* low-density amorphous InGaZnO₄ (5.53 g/cm³), O atom (bonded to 3 In and 1 Zn; 3.78 Å from the defect) at interstitial H (charge +1; as a hydroxyl; nearest metals Zn at 2.4 Å, In at 2.6 Å, In at 2.7 Å, Ga at 2.9 Å and In at 3.4 Å): LAK on r2SCAN geometries (remark: such values missed their lab check; a learned potential made the glass; includes a lasting rearrangement of the glass) ¹⁷O C_Q 2.01 MHz